Computed values

Compound, Theory, Remark, Hirshfeld atomic charge q(Ru) in the product [e]
oxidative addition reaction Ru(CH2CHCH2)2 + CH4 → RuH(CH2CHCH2)2(CH3) in the gas phase, ωB97X-D3(BJ), "a species has a lower, rearranged form", 0.36